| formula | space group | theory | result |
|---|---|---|---|
| Na2LiGaI4 | P2/m | r2SCAN+rVV10 | conduction-band effective mass along b 0.31 m_0; electron effective mass along [001] 0.40 m_0; effective mass of electrons normal to the (100) plane 1.9 m_0 |
| Cs4LaPm3Se8 | R-3m, #166 | r2SCAN+rVV10 | me* (∥ ab) 0.51 m_0; electron effective mass along [001] 0.64 m_0 |
| C6H16Cl2P2Sn | P-1, #2 | r2SCAN+rVV10 | electron effective mass along an axis tilted 17 degrees from [1−1−1] 0.90 m_0; electron effective mass along an axis tilted 18 degrees from [01−1] 2.1 m_0; electron effective mass in a direction tilted 16 degrees from the a axis 3.3 m_0 |
| MgCdTe2 | Cm, #8 | r2SCAN+rVV10 | conduction-band effective mass along b 0.16 m_0; electron effective mass along a direction 3° from the reciprocal axis c* 0.17 m_0; electron effective mass in a direction tilted 3 degrees from the a axis 0.18 m_0 |
| Fr2Se3 | Cmc2_1, #36 | r2SCAN+rVV10 | electron effective mass along the a axis 0.28 m_0; electron effective mass along [001] 0.50 m_0; conduction-band effective mass along b 2.9 m_0 |
| HfSnO4 | Cmmm | r²SCAN | electron effective mass along [001] 0.35 m_0; electron effective mass along the a axis 0.35 m_0; conduction-band effective mass along b 0.42 m_0 |
| BaSrO2 | P4/mmm, #123 | r²SCAN | me* (∥ ab) 0.48 m_0; electron effective mass along [001] 0.61 m_0 |
| LiGd2OsO6 | P2_1/c, #14 | r²SCAN | conduction-band effective mass normal to the (001) plane 9.7 m_0; conduction-band effective mass along b 13 m_0; electron effective mass along the a axis 19 m_0 |
| Rb2VSe2S | C2/m, #12 | r2SCAN+rVV10 | electron effective mass along an axis tilted 21 degrees from [101] 1.5 m_0; effective mass of electrons in the [10−1] direction 3.4 m_0; conduction-band effective mass along b 6.6 m_0 |
| KBiVCl6 | P-31c | r2SCAN+U+rVV10 | me* (∥ ab) 5.2 m_0; electron effective mass along [001] 6.2 m_0 |
| CuIn5Se8 | C2 | r2SCAN+rVV10 | conduction-band effective mass 19° off the bc-plane normal 0.11 m_0; effective mass of electrons at an angle of 19° to the crystallographic c axis 0.12 m_0; conduction-band effective mass along b 0.15 m_0 |
| LiCa2NpSe4 | P2/m | r2SCAN+rVV10 | conduction-band effective mass along b 0.11 m_0; effective mass of electrons in the [101] direction 0.34 m_0; effective mass of electrons in the [10−1] direction 4.0 m_0 |